DFT results

Formula; Space group; Theory; Volume per atom [Å³/atom]
monoclinic RbCeSiS₄; P2₁; r2SCAN+rVV10; 26.3
K4ScPu3O8; R-3m; DFT (r2SCAN); 16.4
cubic ZrPdAuZn intermetallic; F4̄3m; DFT (r2SCAN); 17.1
orthorhombic Ca₂ZrRh₃ intermetallic; Cmmm; DFT (r2SCAN); 18.9